First-principles data

bare Ru(0001), reaction [C4H9S]* + TiI4 → I* + [C4H9S]TiI3 at a full inhibitor layer of butanethiol (bound by BuSH → C4H9S* + ½ H2; 5.7 per nm²), less one molecule per cell,, 1.57 nm² cell, gas at 10 Pa by transition-state theory on r2SCAN+rVV10 (remark: not checked against measurements; from a constrained structure, not a true saddle; the products lie above the transition state; the top may be a constrained point on the way into the layer; with estimated vibrations) -> log10 of the reactive sticking coefficient at 400 °C -3.1
clean TiN(100) surface, reaction MoCl5 → MoCl4* + Cl* at a full inhibitor layer of benzoic acid (bound by PhCOOH → C7H5O2* + ½ H2; 5.6 per nm²), 1.78 nm² cell, gas at 10 Pa by transition-state theory on optB88-vdW//r2SCAN+rVV10 (remark: not checked against measurements; a surface atom is drawn up, over an unknown barrier; each molecule is taken to wait as the bound ion; from a constrained structure, not a true saddle; with estimated vibrations) -> log10 of the reactive sticking coefficient at 400 °C -39.0
amorphous MoO3 with 4.1 OH per nm² (a model of molybdenum's native oxide), reaction O-H* + MoCl5 → O-MoCl4* + HCl at a full inhibitor layer of acetic acid (bound by AcOH + OH* → C2H3O2* + H2O; 4.1 per nm²), less one molecule per cell,, 1.46 nm² cell, gas at 10 Pa by transition-state theory on r2SCAN+rVV10 (remark: not checked against measurements; a structure isn't fully relaxed; from a constrained structure, not a true saddle; one patch of a glass that a learned potential made; the products lie above the transition state; the reference layer relaxed to a lower form; with estimated vibrations) -> log10 of the reactive sticking coefficient at 400 °C -1.7
clean Cu(111), reaction [C2F3O2]* + Ru(tmm)(CO)3 → [C2F3O2]Ru(tmm)(CO)2* + CO (Ru(tmm)(CO)3 = tricarbonyl(trimethylenemethane)ruthenium) at a full inhibitor layer of CF3COOH (bound by CF3COOH → C2O2F3* + ½ H2; 6.1 per nm²), less one molecule per cell,, 1.48 nm² cell, gas at 10 Pa by transition-state theory on r2SCAN+rVV10 (remark: not checked against measurements; a higher saddle may lie on the way; no saddle was found; the products lie above the transition state; with estimated vibrations) -> log10 of the reactive sticking coefficient at 250 °C -19.8